Compound & Case & Method & Remark & Effective correlation energy U [eV] \\
\hline
O2 interstitial in amorphous InGaZnO4 & site adjoining a void, optimized at q = 0 to O2 of spin multiplicity 3, one O with a 2.63 Å bond to In, the other with no M–O bond & DFT-r2SCAN & a learned potential made the glass; not checked against measurements, and a related check on crystals missed; one site in one model & -0.30 \\